Calculated properties

V_O in a-In-Ga-Zn-O (In:Ga:Zn = 5:1:3)
functional: DD-PBE0
remark: a learned potential made the glass; not checked against measurements
standard deviation over samples of the long-range migration barrier from the deepest site (charge +2): 0.20 eV

H_i in low-density a-InGaZnO<sub>4</sub> (ρ = 5.53 g/cm³)
functional: DFT (r2SCAN)
remark: a learned potential made the glass; the activation energy is too high, to judge by measurements
standard deviation over samples of the long-range migration barrier from the deepest site (charge +1): 0.09 eV

amorphous indium gallium oxide (In:Ga = 1:1 in atomic ratio) with interstitial hydrogen
functional: hybrid DFT (HSE06)
remark: a learned potential made the glass; the activation energy is too high, to judge by measurements
standard deviation over samples of the long-range migration barrier from the deepest site (charge +1): 0.11 eV

interstitial H in amorphous In-Ga-Zn-O with an In:Ga:Zn atomic ratio of 3:1:1
functional: hybrid DFT (HSE06)
remark: a learned potential made the glass; the activation energy is too high, to judge by measurements
standard deviation over samples of the long-range migration barrier from the deepest site (charge +1): 0.15 eV

amorphous indium gallium oxide (In:Ga = 1:2 in atomic ratio) with interstitial hydrogen
functional: hybrid DFT (HSE06)
remark: a learned potential made the glass; the activation energy is too high, to judge by measurements
standard deviation over samples of the long-range migration barrier from the deepest site (charge +1): 0.20 eV

interstitial H in amorphous In2O3
functional: DFT (r2SCAN)
remark: a learned potential made the glass; the activation energy is too high, to judge by measurements
standard deviation over samples of the long-range migration barrier from the deepest site (charge +1): 0.10 eV

V_O in a-In-Ga-Zn-O (In:Ga:Zn = 10:1:1)
functional: HISS
remark: a learned potential made the glass; not checked against measurements
standard deviation over samples of the long-range migration barrier from the deepest site (charge +2): 0.09 eV

O-vacancy defect in an a-In-Ga-O film composition of In:Ga = 2:1 (atomic)
functional: DD-PBE0
remark: a learned potential made the glass; not checked against measurements
standard deviation over samples of the long-range migration barrier from the deepest site (charge +2): 0.19 eV

V_O in a-In-Ga-Zn-O (In:Ga:Zn = 1:4:1)
functional: HISS
remark: a learned potential made the glass; not checked against measurements
standard deviation over samples of the long-range migration barrier from the deepest site (charge +2): 0.33 eV

amorphous indium zinc oxide (In:Zn = 5:1 in atomic ratio) with interstitial hydrogen
functional: hybrid DFT (HSE06)
remark: a learned potential made the glass; the activation energy is too high, to judge by measurements
standard deviation over samples of the long-range migration barrier from the deepest site (charge +1): 0.14 eV

amorphous indium zinc oxide (In:Zn = 1:5 in atomic ratio) with interstitial hydrogen
functional: DFT (r2SCAN)
remark: a learned potential made the glass; the activation energy is too high, to judge by measurements
standard deviation over samples of the long-range migration barrier from the deepest site (charge +1): 0.10 eV